r²SCAN with spin-orbit coupling run on Na2GeB3 in R-3m, rhombohedral, temperature: 300, doping: 20 finished: n-type conductivity mass at room temperature and a doping level of 10²⁰ cm⁻³ = 0.61 m₀, doping-optimized n-type power factor at room temperature for a 10 fs scattering time = 15.4 μW/(cm K²), maximum n-type power factor along the best axis at room temperature (τ = 10 fs) = 20.2 μW/(cm K²), transport effective mass of holes for p = 10²⁰ cm⁻³ at room temperature = 0.82 m₀, power factor S²σ at optimal hole doping at room temperature for a relaxation time of 10 fs = 26.8 μW/(cm K²), p-type PF_max (best axis, 300 K, τ = 10 fs) = 27.2 μW/(cm K²)